Relaxed structures from a DFT study of Ca on Ga's site next to Fe on Ga's site in GaN (P63mc)

They can include metastable forms and reference structures, such as a clean host or a free molecule. Learned potentials proposed many of the starting structures, and made any amorphous part.

A periodic cell (CaFeGa148N150, net moment 4 μB), relaxed in r2SCAN:
300
Lattice="15.919 0 0 -7.9595 13.7863 0 0 0 15.5531" pbc="T T T"
Ga 0.001 1.832 0.003
Ga 3.179 1.836 0.003
Ga 12.742 1.844 0.005
Ga 6.356 1.853 0.006
Ga -1.606 4.559 0.01
Ga 1.593 4.587 0.004
Ga 4.782 4.579 0.006
Ga 7.957 4.595 0
Ga 11.138 4.59 0.001
Ga -3.205 7.341 0.003
Ga 9.544 7.351 0.001
Ga -4.815 10.117 0.01
Ga 7.967 10.113 0.005
Ga -6.373 12.872 0.003
Ga -3.191 12.873 0.004
Ga 6.363 12.865 -0.001
N -0.007 7.356 1.938
N -1.593 10.103 1.938
N 0 1.837 1.955
N 3.181 1.837 1.955
N 6.363 1.84 1.958
N 9.55 1.839 1.952
N 12.737 1.84 1.958
N -1.594 4.59 1.96
N 1.589 4.596 1.955
N 4.775 4.591 1.958
N 7.958 4.595 1.954
N 11.143 4.595 1.955
N 3.187 7.35 1.954
N -3.188 7.351 1.954
N 6.367 7.352 1.952
N 9.55 7.353 1.955
N -4.781 10.112 1.96
N 4.778 10.108 1.953
N 7.962 10.112 1.958
N -6.369 12.868 1.955
N -3.185 12.866 1.955
N -0.001 12.872 1.954
N 3.183 12.871 1.953
N 6.367 12.867 1.953
N 1.586 10.107 2.155
Ga 1.59 0.919 2.595
Ga 4.774 0.92 2.594
Ga 7.958 0.921 2.593
Ga 11.143 0.918 2.592
Ga 14.326 0.917 2.593
Ga 0 3.674 2.596
Ga 3.183 3.676 2.594
Ga 6.367 3.677 2.596
Ga 9.549 3.675 2.591
Ga 12.732 3.674 2.599
Ga -1.597 6.43 2.594
Ga 1.595 6.439 2.587
Ga 4.776 6.432 2.593
Ga 7.956 6.433 2.591
Ga 11.138 6.431 2.595
Ga -3.19 9.189 2.594
Ga -0.001 9.191 2.636
Ga 3.184 9.193 2.62
Ga 6.366 9.192 2.592
Ga 9.547 9.19 2.599
Ga -4.778 11.95 2.596
Ga -1.586 11.949 2.587
Ga 1.593 11.948 2.62
Ga 4.77 11.945 2.588
Ga 7.957 11.949 2.593
N 1.591 0.919 4.547
N 4.774 0.919 4.547
N 7.956 0.923 4.548
N 11.145 0.924 4.547
N 14.327 0.92 4.546
N -0.001 3.676 4.548
N 3.182 3.676 4.547
N 6.368 3.677 4.548
N 9.551 3.678 4.545
N -1.594 6.431 4.547
N 1.589 6.436 4.545
N 4.777 6.43 4.548
N 7.96 6.433 4.545
N 11.143 6.434 4.548
N -3.188 9.191 4.547
N 6.372 9.19 4.547
N -4.777 11.948 4.548
N -1.592 11.945 4.545
N 4.774 11.948 4.547
N 7.96 11.949 4.546
N 12.734 3.678 4.55
N -0.023 9.178 4.585
N 3.202 9.18 4.58
N 9.551 9.19 4.55
N 1.591 11.97 4.58
Ga -0.001 1.837 5.185
Ga 3.182 1.838 5.185
Ga 6.366 1.84 5.184
Ga 9.551 1.839 5.182
Ga 12.735 1.838 5.184
Ga -1.593 4.594 5.186
Ga 1.591 4.596 5.182
Ga 4.776 4.594 5.184
Ga 7.96 4.596 5.184
Ga 11.141 4.595 5.186
Ga -0.004 7.345 5.198
Ga 3.187 7.348 5.193
Ga -3.185 7.353 5.186
Ga 6.368 7.353 5.182
Ga 9.55 7.352 5.186
Ga -4.778 10.111 5.186
Ga -1.601 10.111 5.198
Ga 1.593 10.111 5.162
Ga 4.782 10.11 5.192
Ga 7.959 10.111 5.184
Ga -6.369 12.868 5.185
Ga -3.184 12.867 5.182
Ga -0.003 12.873 5.193
Ga 3.186 12.873 5.192
Ga 6.366 12.867 5.181
N 0 1.839 7.138
N 3.183 1.838 7.138
N 6.365 1.84 7.136
N 9.551 1.841 7.135
N 12.737 1.84 7.137
N -1.592 4.597 7.141
N 1.592 4.593 7.136
N 4.776 4.593 7.136
N 7.96 4.596 7.137
N 11.143 4.597 7.139
N 3.184 7.347 7.147
N -3.182 7.354 7.142
N 6.37 7.352 7.135
N 9.552 7.353 7.139
N -4.775 10.11 7.141
N 1.592 10.11 7.133
N 4.78 10.111 7.145
N 7.962 10.111 7.137
N -6.368 12.868 7.138
N -3.186 12.869 7.136
N -0.005 12.871 7.147
N 3.187 12.871 7.145
N 6.371 12.869 7.134
N -0.001 7.348 7.151
N -1.597 10.113 7.151
Ga 1.591 0.919 7.776
Ga 4.775 0.921 7.775
Ga 7.959 0.925 7.773
Ga 11.143 0.924 7.774
Ga 14.327 0.919 7.775
Ga 0.001 3.675 7.775
Ga 3.184 3.676 7.775
Ga 6.368 3.677 7.775
Ga 9.551 3.677 7.776
Ga 12.735 3.676 7.776
Ga -1.593 6.432 7.781
Ga 1.594 6.428 7.775
Ga 4.78 6.431 7.773
Ga 7.96 6.433 7.776
Ga 11.143 6.434 7.777
Ga -3.186 9.191 7.781
Ga 0.004 9.194 7.768
Ga 3.182 9.192 7.769
Ga 6.371 9.189 7.774
Ga 9.551 9.191 7.776
Ga 1.592 11.947 7.769
Ga 7.959 11.949 7.775
Ga -4.777 11.95 7.775
Ga -1.596 11.953 7.775
Ga 4.78 11.951 7.772
N 1.591 0.919 9.73
N 4.775 0.92 9.728
N 7.959 0.928 9.723
N 11.143 0.926 9.724
N 14.327 0.92 9.728
N 0.001 3.675 9.729
N 3.184 3.676 9.728
N 6.369 3.678 9.727
N 9.553 3.679 9.729
N 12.736 3.679 9.729
N -1.59 6.435 9.739
N 1.592 6.427 9.728
N 4.783 6.43 9.723
N 7.962 6.434 9.729
N 11.146 6.436 9.732
N -3.182 9.193 9.739
N 0.003 9.193 9.733
N 3.183 9.19 9.731
N 6.373 9.188 9.724
N 9.553 9.191 9.729
N -4.777 11.95 9.729
N 1.59 11.948 9.731
N 7.96 11.949 9.728
N -1.598 11.952 9.728
N 4.781 11.952 9.719
Ga -0.001 1.836 10.368
Ga 3.183 1.838 10.367
Ga 6.367 1.841 10.366
Ga 9.552 1.841 10.368
Ga 12.736 1.838 10.366
Ga -1.591 4.591 10.368
Ga 1.593 4.59 10.369
Ga 4.778 4.594 10.366
Ga 7.96 4.596 10.368
Ga 11.144 4.596 10.368
Ga 3.19 7.344 10.353
Ga -3.185 7.353 10.373
Ga 0.008 7.351 10.35
Ga 6.37 7.353 10.368
Ga 9.551 7.354 10.368
Ga -4.779 10.114 10.368
Ga -1.59 10.119 10.35
Ga 1.598 10.114 10.367
Ga 4.783 10.114 10.352
Ga 7.96 10.111 10.366
Ga -6.37 12.868 10.368
Ga -3.189 12.872 10.369
Ga -0.005 12.878 10.353
Ga 3.191 12.872 10.352
Ga 6.368 12.868 10.368
N -0.002 1.836 12.321
N 3.18 1.837 12.32
N 6.362 1.843 12.317
N 9.552 1.839 12.321
N 12.737 1.838 12.317
N -1.59 4.591 12.319
N 1.592 4.586 12.323
N 4.776 4.589 12.317
N 7.96 4.596 12.321
N 11.145 4.596 12.321
N 0.015 7.334 12.326
N 3.189 7.325 12.294
N -3.181 7.355 12.326
N 6.368 7.353 12.321
N 9.552 7.354 12.321
N -4.779 10.114 12.319
N -1.601 10.133 12.326
N 1.55 10.086 12.349
N 4.785 10.118 12.293
N 7.96 10.113 12.317
N -6.37 12.868 12.321
N -3.193 12.873 12.323
N -0.022 12.887 12.294
N 3.195 12.872 12.293
N 6.367 12.867 12.321
Fe -0.059 9.157 12.916
Ga 3.229 9.152 12.944
Ga 1.581 12.008 12.944
Ga 1.59 0.918 12.961
Ga 4.773 0.926 12.962
Ga 7.955 0.932 12.963
Ga 11.145 0.92 12.964
Ga 14.325 0.917 12.962
Ga 0 3.67 12.964
Ga 3.188 3.671 12.962
Ga 6.368 3.677 12.961
Ga 9.551 3.677 12.962
Ga 12.732 3.671 12.962
Ga -1.607 6.418 12.971
Ga 1.618 6.417 12.966
Ga 4.784 6.424 12.963
Ga 7.959 6.433 12.962
Ga 11.138 6.431 12.963
Ga -3.205 9.187 12.971
Ga 6.369 9.192 12.964
Ga 9.545 9.191 12.962
Ga 4.772 11.946 12.958
Ga 7.956 11.949 12.962
Ga -4.782 11.952 12.964
Ga -1.594 11.98 12.966
N -0.337 8.997 14.701
N 3.387 9.072 14.828
N 1.59 12.184 14.828
N 1.591 0.919 14.913
N 4.77 0.921 14.915
N 14.33 0.92 14.915
N 7.934 0.964 14.911
N 11.163 0.959 14.911
N 0 3.671 14.917
N 3.182 3.672 14.915
N 6.367 3.677 14.912
N 9.548 3.681 14.913
N 12.727 3.671 14.912
N -1.64 6.374 14.913
N 1.59 6.434 14.916
N 4.801 6.39 14.911
N 7.961 6.43 14.913
N 11.13 6.427 14.914
N -3.259 9.18 14.913
N 6.412 9.188 14.911
N 9.543 9.187 14.912
N -1.593 11.947 14.916
N 4.775 11.948 14.911
N -4.781 11.951 14.917
N 7.961 11.951 14.915
Ga 9.551 1.841 15.548
Ga -0.054 7.265 15.543
Ga 3.227 7.329 15.549
Ga 6.369 7.351 15.548
Ga -1.695 10.107 15.543
Ca 1.517 10.067 15.468
Ga 4.808 10.094 15.544
Ga 0.001 12.917 15.549
Ga 3.186 12.904 15.544

A periodic cell (CaFeGa148N150, charge -1, net moment 5 μB), relaxed in r2SCAN:
300
Lattice="15.919 0 0 -7.9595 13.7863 0 0 0 15.5531" pbc="T T T"
Ga 6.374 1.836 0.004
Ga 9.548 1.838 0.001
Ga 12.723 1.837 0.003
Ga -1.597 4.606 0.003
Ga 4.775 4.601 0.003
Ga 7.957 4.596 0.002
Ga 11.141 4.597 0.002
Ga -3.186 7.356 0.001
Ga -0.001 7.353 0
Ga 3.185 7.355 0.002
Ga 6.366 7.353 0.001
Ga 9.549 7.354 0.002
Ga -4.77 10.105 0.004
Ga -1.592 10.109 0.001
Ga 1.591 10.11 -0.001
Ga 4.774 10.107 0.002
Ga 7.954 10.107 0.003
Ga 0 12.867 0.001
Ga 3.183 12.868 0
N -0.268 1.993 1.832
N 3.419 1.973 1.865
N -6.367 12.596 1.865
N 6.425 1.841 1.953
N 9.549 1.841 1.953
N 12.672 1.843 1.953
N -1.628 4.648 1.953
N 1.591 4.596 1.953
N 4.806 4.645 1.952
N 7.964 4.6 1.953
N 11.135 4.6 1.953
N 9.55 7.346 1.953
N -3.188 7.353 1.953
N 0 7.358 1.955
N 3.182 7.358 1.956
N 6.368 7.352 1.952
N -4.75 10.058 1.953
N -1.587 10.108 1.955
N 1.591 10.11 1.953
N 4.77 10.108 1.956
N 7.932 10.058 1.952
N -3.183 12.866 1.952
N 0.004 12.864 1.955
N 3.179 12.864 1.955
N 6.366 12.867 1.953
Ca 1.569 0.932 2.508
Ga 4.819 0.939 2.582
Ga 7.976 0.916 2.597
Ga 11.12 0.915 2.597
Ga 14.269 0.936 2.582
Ga -0.044 3.718 2.582
Ga 3.225 3.704 2.582
Ga 6.37 3.678 2.585
Ga 9.549 3.677 2.591
Ga 12.728 3.68 2.586
Ga 1.592 6.432 2.591
Ga 7.958 6.434 2.591
Ga 11.142 6.435 2.591
Ga -1.601 6.455 2.597
Ga 4.782 6.452 2.597
Ga -3.173 9.177 2.597
Ga 0.003 9.193 2.593
Ga 3.18 9.193 2.594
Ga 6.355 9.176 2.597
Ga 9.551 9.188 2.585
Ga -4.771 11.901 2.582
Ga -1.595 11.949 2.59
Ga 1.591 11.944 2.593
Ga 4.777 11.949 2.591
Ga 7.956 11.898 2.582
N 4.781 0.92 4.547
N 14.319 0.921 4.546
N -0.006 3.682 4.546
N 3.188 3.681 4.547
N 6.368 3.677 4.544
N 9.55 3.676 4.546
N 12.733 3.677 4.545
N 1.591 6.435 4.547
N 7.958 6.434 4.546
N 11.143 6.434 4.546
N 0.001 9.192 4.547
N 3.181 9.192 4.548
N 9.55 9.19 4.544
N -4.774 11.942 4.547
N -1.592 11.948 4.546
N 1.591 11.947 4.547
N 4.774 11.948 4.547
N 7.957 11.942 4.547
N 7.963 0.917 4.552
N 11.137 0.917 4.552
N -1.594 6.44 4.552
N 4.775 6.439 4.551
N -3.18 9.188 4.552
N 6.362 9.188 4.551
N 1.589 0.92 4.759
Ga -0.004 1.84 5.215
Ga 3.184 1.839 5.212
Ga 6.367 1.837 5.184
Ga 9.55 1.839 5.189
Ga 12.732 1.838 5.184
Ga -1.593 4.597 5.184
Ga 1.592 4.59 5.18
Ga 4.774 4.596 5.184
Ga 7.957 4.595 5.182
Ga 11.142 4.596 5.182
Ga -3.186 7.353 5.189
Ga 0 7.353 5.185
Ga 3.182 7.353 5.185
Ga 6.367 7.353 5.188
Ga 9.55 7.354 5.182
Ga -4.776 10.111 5.184
Ga -1.592 10.111 5.185
Ga 1.591 10.11 5.186
Ga 4.774 10.111 5.185
Ga 7.958 10.11 5.184
Ga -6.368 12.866 5.212
Ga -3.19 12.87 5.18
Ga -0.002 12.866 5.185
Ga 3.183 12.866 5.185
Ga 6.372 12.869 5.18
N 6.372 1.839 7.14
N 9.55 1.84 7.141
N 12.729 1.839 7.14
N -1.596 4.6 7.14
N 1.591 4.595 7.14
N 4.778 4.6 7.14
N 7.96 4.596 7.137
N 11.141 4.597 7.137
N -3.186 7.352 7.141
N -0.001 7.354 7.139
N 3.183 7.354 7.139
N 6.368 7.352 7.141
N 9.55 7.352 7.137
N -4.774 10.105 7.14
N -1.591 10.109 7.139
N 1.591 10.11 7.139
N 4.773 10.11 7.139
N 7.956 10.105 7.14
N -3.185 12.867 7.14
N 0 12.866 7.139
N 3.182 12.867 7.139
N 6.367 12.868 7.14
N -0.023 1.851 7.174
N 3.204 1.85 7.173
N -6.368 12.843 7.173
Ga 1.591 0.919 7.751
Ga 4.781 0.92 7.786
Ga 7.96 0.919 7.776
Ga 11.141 0.919 7.776
Ga 14.32 0.92 7.788
Ga -0.005 3.682 7.788
Ga 3.186 3.681 7.786
Ga 6.367 3.677 7.774
Ga 9.55 3.678 7.776
Ga 12.733 3.677 7.774
Ga -1.593 6.436 7.776
Ga 1.591 6.433 7.774
Ga 4.775 6.435 7.776
Ga 7.959 6.433 7.776
Ga 11.141 6.434 7.776
Ga -3.184 9.19 7.776
Ga -0.001 9.191 7.777
Ga 3.183 9.191 7.777
Ga 6.366 9.19 7.776
Ga 9.55 9.19 7.774
Ga -4.774 11.943 7.786
Ga -1.594 11.949 7.774
Ga 1.591 11.948 7.777
Ga 4.776 11.949 7.774
Ga 7.957 11.943 7.786
N 1.591 0.919 9.722
N 4.779 0.918 9.738
N 7.96 0.918 9.729
N 11.14 0.918 9.728
N 14.322 0.918 9.74
N -0.002 3.681 9.74
N 3.184 3.681 9.738
N 6.369 3.678 9.727
N 9.55 3.677 9.73
N 12.731 3.678 9.726
N -1.593 6.436 9.728
N 1.591 6.438 9.726
N 4.775 6.436 9.729
N 7.959 6.434 9.73
N 11.142 6.434 9.73
N -3.183 9.19 9.729
N 0 9.191 9.73
N 3.182 9.191 9.73
N 6.365 9.19 9.729
N 9.55 9.189 9.727
N -4.773 11.945 9.738
N -1.589 11.946 9.727
N 1.591 11.948 9.73
N 4.771 11.946 9.726
N 7.956 11.945 9.738
Ga 0.005 1.835 10.371
Ga 3.178 1.835 10.368
Ga 6.37 1.84 10.368
Ga 9.55 1.838 10.368
Ga 12.731 1.841 10.367
Ga -1.597 4.598 10.367
Ga 1.592 4.601 10.366
Ga 4.778 4.597 10.368
Ga 7.958 4.596 10.37
Ga 11.142 4.596 10.37
Ga -3.185 7.353 10.368
Ga -0.001 7.353 10.369
Ga 3.183 7.353 10.368
Ga 6.367 7.353 10.368
Ga 9.55 7.353 10.37
Ga -4.777 10.107 10.368
Ga -1.592 10.11 10.368
Ga 1.591 10.11 10.37
Ga 4.774 10.11 10.368
Ga 7.959 10.107 10.368
Ga -6.368 12.873 10.368
Ga -3.181 12.865 10.367
Ga -0.001 12.867 10.368
Ga 3.183 12.867 10.369
Ga 6.363 12.864 10.366
N 0.002 1.837 12.329
N 3.182 1.837 12.324
N 6.373 1.842 12.316
N 9.55 1.839 12.319
N 12.726 1.844 12.315
N -1.601 4.6 12.315
N 1.593 4.604 12.311
N 4.781 4.599 12.316
N 7.959 4.596 12.322
N 11.14 4.597 12.322
N -3.186 7.353 12.319
N -0.001 7.353 12.321
N 3.183 7.354 12.32
N 6.367 7.353 12.32
N 9.55 7.352 12.322
N -4.777 10.102 12.316
N -1.592 10.109 12.32
N 1.591 10.11 12.322
N 4.774 10.109 12.32
N 7.959 10.103 12.316
N -6.368 12.869 12.324
N -3.178 12.863 12.312
N 0 12.867 12.32
N 3.182 12.867 12.321
N 6.36 12.862 12.311
Ga 4.782 0.916 12.948
Ga 14.316 0.914 12.947
Ga -0.002 3.688 12.947
Ga 3.183 3.683 12.948
Ga -4.77 11.944 12.948
Ga 7.953 11.945 12.948
Ga 1.595 0.917 12.996
Ga 7.96 0.919 12.961
Ga 11.141 0.92 12.962
Ga 6.367 3.676 12.963
Ga 9.55 3.676 12.962
Ga 12.733 3.677 12.963
Ga -1.594 6.435 12.962
Ga 1.591 6.435 12.964
Ga 4.775 6.435 12.961
Ga 7.958 6.434 12.962
Ga 11.142 6.434 12.962
Ga -3.184 9.19 12.961
Ga -0.001 9.191 12.962
Ga 3.183 9.191 12.962
Ga 6.366 9.19 12.961
Ga 9.551 9.191 12.963
Ga -1.592 11.948 12.963
Ga 1.591 11.949 12.962
Ga 4.774 11.947 12.964
N 4.806 0.908 14.886
N 7.964 0.917 14.91
N 11.13 0.917 14.91
N 14.275 0.895 14.881
N -0.006 3.733 14.881
N 3.186 3.701 14.886
N 6.367 3.677 14.915
N 9.549 3.677 14.914
N 12.732 3.678 14.915
N -1.597 6.445 14.91
N 1.594 6.444 14.915
N 4.776 6.44 14.91
N 7.958 6.434 14.914
N 11.141 6.435 14.914
N -3.179 9.187 14.91
N 0.001 9.192 14.914
N 3.182 9.192 14.914
N 6.362 9.187 14.91
N 9.551 9.19 14.915
N -4.751 11.927 14.886
N -1.586 11.945 14.914
N 1.591 11.947 14.914
N 4.768 11.94 14.915
N 7.939 11.934 14.886
N 1.619 0.903 14.961
Fe -0.05 1.867 15.513
Ga 3.236 1.861 15.536
Ga 1.593 4.597 15.549
Ga -6.362 12.81 15.536
Ga -3.185 12.868 15.549
Ga 6.367 12.865 15.549

A periodic cell (CaFeGa148N150, charge +1, net moment 5 μB), relaxed in HSEsol:
300
Lattice="15.8109 0 0 -7.9054 13.6926 0 0 0 15.4283" pbc="T T T"
Ga 0 1.819 -0.001
Ga 3.156 1.823 -0.001
Ga 6.31 1.84 0
Ga 12.654 1.83 -0.001
Ga -1.597 4.524 0.004
Ga 1.582 4.55 0.001
Ga 4.748 4.546 0
Ga -3.188 7.289 -0.001
Ga -4.787 10.049 0.004
Ca 1.494 9.992 0.023
Ga 7.911 10.045 -0.001
Ga -6.331 12.785 -0.001
Ga -3.175 12.789 0.001
N 0 1.825 1.939
N 3.158 1.825 1.939
N 6.316 1.828 1.94
N 9.485 1.826 1.936
N 12.653 1.829 1.94
N -1.582 4.558 1.942
N 1.578 4.565 1.94
N 4.74 4.557 1.94
N 7.903 4.564 1.937
N 11.067 4.564 1.938
N -3.164 7.302 1.938
N -0.003 7.308 1.916
N 3.164 7.297 1.938
N 6.323 7.303 1.936
N 9.485 7.304 1.938
N -4.75 10.045 1.942
N -1.579 10.037 1.916
N 4.75 10.043 1.937
N 7.91 10.045 1.94
N -6.326 12.782 1.939
N -3.164 12.778 1.94
N -0.005 12.786 1.938
N 3.166 12.786 1.937
N 6.323 12.78 1.938
N 1.58 10.041 2.304
Ga 1.579 0.913 2.573
Ga 4.738 0.915 2.573
Ga 7.897 0.93 2.571
Ga 11.073 0.928 2.569
Ga 14.231 0.913 2.571
Ga -0.001 3.646 2.575
Ga 3.161 3.648 2.573
Ga 6.324 3.652 2.573
Ga 9.484 3.653 2.569
Ga 12.644 3.65 2.576
Ga -1.596 6.375 2.57
Ga 1.584 6.385 2.569
Ga 4.754 6.376 2.571
Ga 7.905 6.388 2.569
Ga 11.06 6.387 2.572
Ga -3.183 9.125 2.57
Ga -0.087 9.079 2.643
Ga 3.251 9.081 2.627
Ga 6.339 9.127 2.569
Ga 9.483 9.127 2.576
Ga -4.749 11.871 2.575
Ga -1.585 11.873 2.569
Ga 4.747 11.87 2.571
Ga 7.905 11.869 2.571
Ga 1.583 11.969 2.627
N 1.58 0.913 4.511
N 4.742 0.913 4.51
N 7.903 0.914 4.51
N 11.068 0.915 4.509
N 14.229 0.914 4.51
N -0.002 3.652 4.512
N 3.161 3.651 4.51
N 6.324 3.652 4.51
N 9.486 3.652 4.508
N 12.647 3.653 4.512
N -1.581 6.39 4.508
N 1.577 6.392 4.509
N 4.742 6.388 4.51
N 7.905 6.39 4.508
N 11.068 6.391 4.511
N -3.162 9.13 4.508
N 3.172 9.122 4.549
N 6.326 9.129 4.509
N 9.487 9.127 4.512
N -4.745 11.867 4.512
N -1.582 11.864 4.509
N 1.58 11.88 4.549
N 4.742 11.867 4.512
N 7.905 11.867 4.51
N -0.015 9.121 4.554
Ga -0.001 1.824 5.144
Ga 3.159 1.825 5.144
Ga 6.32 1.829 5.143
Ga 9.486 1.829 5.142
Ga 12.65 1.828 5.143
Ga -1.583 4.561 5.145
Ga 1.58 4.559 5.143
Ga 4.744 4.56 5.143
Ga 7.905 4.565 5.142
Ga 11.065 4.565 5.143
Ga -3.165 7.302 5.145
Ga 6.326 7.302 5.142
Ga 9.485 7.302 5.143
Ga -4.748 10.043 5.145
Ga 7.908 10.043 5.143
Ga -6.327 12.781 5.144
Ga -3.168 12.783 5.143
Ga 6.328 12.783 5.142
Ga -0.003 7.281 5.166
Ga 3.164 7.284 5.159
Ga 1.583 10.043 5.159
Ga 4.761 10.05 5.159
Ga -1.602 10.051 5.166
Ga -0.017 12.792 5.159
Ga 3.178 12.793 5.159
N -0.001 1.826 7.081
N 3.16 1.826 7.081
N 6.322 1.827 7.08
N 9.486 1.828 7.079
N 12.649 1.827 7.08
N -1.581 4.567 7.084
N 1.58 4.564 7.081
N 4.742 4.563 7.08
N 7.905 4.565 7.08
N 11.067 4.566 7.081
N -3.16 7.305 7.086
N 0 7.301 7.097
N 3.161 7.3 7.092
N 6.325 7.303 7.079
N 9.487 7.303 7.081
N -4.742 10.041 7.084
N -1.584 10.043 7.097
N 1.58 10.042 7.091
N 4.744 10.042 7.09
N 7.906 10.042 7.08
N -6.325 12.78 7.081
N -3.163 12.78 7.081
N -0.004 12.781 7.092
N 3.162 12.782 7.09
N 6.325 12.781 7.079
Ga 1.58 0.913 7.714
Ga 4.741 0.915 7.713
Ga 7.904 0.922 7.714
Ga 11.067 0.92 7.715
Ga 14.229 0.913 7.713
Ga -0.001 3.649 7.714
Ga 3.162 3.65 7.713
Ga 6.325 3.652 7.712
Ga 9.485 3.654 7.713
Ga 12.647 3.652 7.713
Ga -1.585 6.387 7.722
Ga 1.583 6.383 7.72
Ga 4.749 6.386 7.714
Ga 7.906 6.389 7.713
Ga 11.065 6.39 7.714
Ga -3.168 9.128 7.722
Ga -0.001 9.129 7.719
Ga 3.165 9.127 7.719
Ga 6.329 9.126 7.715
Ga 9.485 9.128 7.713
Ga -4.746 11.869 7.714
Ga -1.587 11.873 7.72
Ga 1.581 11.871 7.719
Ga 4.748 11.871 7.716
Ga 7.905 11.868 7.713
N 7.904 0.919 9.649
N 11.066 0.917 9.65
N 6.325 3.652 9.649
N 4.747 6.387 9.649
N 6.326 9.126 9.65
N 4.745 11.869 9.648
N 1.58 0.913 9.652
N 4.742 0.914 9.651
N 14.229 0.913 9.651
N 0 3.651 9.652
N 3.161 3.651 9.651
N 9.487 3.653 9.651
N 12.649 3.653 9.651
N -1.578 6.392 9.666
N 1.58 6.386 9.658
N 7.906 6.39 9.651
N 11.07 6.392 9.653
N -3.16 9.131 9.666
N 0.001 9.13 9.663
N 3.161 9.127 9.659
N 9.487 9.129 9.651
N -4.745 11.869 9.652
N -1.585 11.87 9.658
N 1.579 11.868 9.659
N 7.904 11.868 9.651
Ga -0.002 1.823 10.283
Ga 3.16 1.825 10.282
Ga 6.322 1.829 10.282
Ga 9.486 1.829 10.284
Ga 12.649 1.826 10.282
Ga -1.581 4.558 10.283
Ga 1.581 4.557 10.286
Ga 4.744 4.562 10.282
Ga 7.905 4.565 10.283
Ga 11.067 4.564 10.283
Ga -3.166 7.302 10.289
Ga 0.007 7.301 10.273
Ga 3.169 7.295 10.278
Ga 6.326 7.302 10.284
Ga 9.485 7.303 10.283
Ga -4.749 10.046 10.283
Ga -1.58 10.049 10.273
Ga 1.587 10.046 10.284
Ga 4.75 10.045 10.277
Ga 7.905 10.043 10.282
Ga -6.328 12.781 10.284
Ga -3.169 12.785 10.286
Ga -0.005 12.791 10.278
Ga 3.168 12.785 10.277
Ga 6.325 12.781 10.285
N -0.003 1.824 12.222
N 3.158 1.824 12.221
N 6.318 1.829 12.219
N 9.486 1.827 12.223
N 12.649 1.825 12.219
N -1.581 4.559 12.221
N 1.579 4.556 12.226
N 4.742 4.558 12.219
N 7.905 4.565 12.222
N 11.068 4.565 12.222
N -3.162 7.304 12.228
N 0.013 7.292 12.242
N 3.166 7.281 12.208
N 6.324 7.303 12.223
N 9.486 7.304 12.222
N -4.748 10.045 12.221
N 1.542 10.02 12.246
N 4.745 10.046 12.207
N 7.904 10.044 12.219
N -1.585 10.06 12.242
N -6.328 12.78 12.222
N -3.171 12.784 12.226
N -0.018 12.795 12.208
N 3.166 12.781 12.207
N 6.322 12.779 12.224
Fe -0.047 9.102 12.818
Ga 1.577 0.912 12.854
Ga 4.739 0.92 12.855
Ga 7.9 0.927 12.855
Ga 11.067 0.915 12.856
Ga 14.227 0.911 12.855
Ga -0.002 3.644 12.857
Ga 3.165 3.645 12.855
Ga 12.643 3.646 12.854
Ga 6.324 3.652 12.853
Ga 9.485 3.653 12.855
Ga -1.601 6.372 12.863
Ga 1.607 6.37 12.861
Ga 4.752 6.38 12.855
Ga 7.905 6.389 12.855
Ga 11.059 6.386 12.856
Ga -3.189 9.121 12.863
Ga 3.194 9.097 12.852
Ga 6.325 9.128 12.856
Ga 9.478 9.128 12.854
Ga -4.751 11.871 12.857
Ga -1.586 11.901 12.861
Ga 1.569 11.912 12.852
Ga 4.74 11.866 12.854
Ga 7.902 11.867 12.855
N -0.307 8.952 14.598
N 3.321 9.031 14.739
N 1.575 12.055 14.739
N 1.579 0.913 14.793
N 4.737 0.915 14.795
N 11.081 0.947 14.792
N 14.231 0.913 14.795
N 7.882 0.954 14.792
N -0.002 3.646 14.797
N 3.16 3.646 14.795
N 12.638 3.645 14.791
N 6.324 3.652 14.792
N 9.482 3.655 14.793
N -1.631 6.332 14.793
N 1.579 6.387 14.801
N 4.766 6.351 14.792
N 7.905 6.386 14.793
N 11.053 6.382 14.794
N -3.238 9.115 14.793
N 6.36 9.125 14.792
N 9.474 9.124 14.791
N -4.75 11.87 14.797
N -1.586 11.868 14.801
N 4.742 11.867 14.797
N 7.905 11.869 14.795
Ga 9.485 1.832 15.42
Ga 7.902 4.563 15.425
Ga 11.061 4.559 15.426
Ga -0.056 7.205 15.403
Ga 3.203 7.274 15.414
Ga 6.328 7.3 15.42
Ga 9.477 7.301 15.426
Ga -1.694 10.043 15.403
Ga 4.775 10.028 15.409
Ga -0.006 12.832 15.414
Ga 3.166 12.816 15.409
Ga 6.323 12.78 15.425
